First-principles data

Within r2SCAN+rVV10, Hf2ZrTiN4 in P2/m, no. 10 is found to have a density of states within about 0.2 eV of the Fermi level of 0.344 states/eV per atom.
Within DFT (PBEsol), PtNiGeSi in Pmc21 is found to have a density of states within about 0.2 eV of the Fermi level of 0.241 states/eV per atom.
K2BiNbO6 in Pmm2, no. 25 was studied in rev-vdW-DF2, where its density of states within about 0.2 eV of the Fermi level equals 0.255 states/eV per atom.
RePtSb in F-43m, no. 216 (constrained to the MnPtSb lattice) was studied in DFT (PBEsol), where its density of states within about 0.2 eV of the Fermi level equals 1.490 states/eV per atom, its mean Fermi velocity equals 2.698 10⁵ m/s, its spin polarisation near the Fermi level equals -8.46 % and its largest spin moment on one atom equals 0.939 μB.